Calculated properties

| formula | symmetry | case | theory | remark | net spin on the atom (in its Voronoi cell) [electrons] |
|---|---|---|---|---|---|
| diamond cubic Si | Fd-3m | As on Si's site next to Zn on Si's site, charge +1, spin 1, about C3v symmetry, nucleus: Si with 4 Si at 2.35 to 2.36 Å, 7.7 Å from the atom with the most spin, mean of 6 alike | PBEsol on HSE06 geometries | the ground state is unsure; probably depends on the cell's size | 0.015 |